DFT results

Formula	Symmetry	Theory	Remark	Total-energy difference E − E_P-6m2 [meV per atom]
ordered Mg₀.₅Zn₀.₅O	P3m1	AM05	-	-10.20
ZrSe	Cmcm	SevenNet-0 (machine-learned potential)	-	-0.10
B1 Ru1	Immm	DFT-LDA	doubtful: it includes the strain energy of another functional's geometry	27.20